Calculated properties

Crystal, Case, Method, Remark, Initial-state O 1s binding energy relative to the average for oxygen in the defect-free film [eV], Initial-state chemical shift of the O 1s XPS binding energy from the same atom's defect-free value [eV]
amorphous In-Zn oxide (In:Zn = 2:1), "O atom (bonded to 3 In; to 3 In and 1 Zn without the defect; 1.89 Å from the defect) at an O vacancy (charge +2; the missing O was bonded to 4 In; nearest metals In at 2.4 Å, In at 2.5 Å, In at 2.5 Å, In at 2.7 Å and Zn at 3.5 Å)", r²SCAN, "not checked against measurements; a learned potential made the glass; without the cell's charged background, about 0.2 eV higher per unit of positive charge; with the core hole its sign may differ", -0.09, -0.28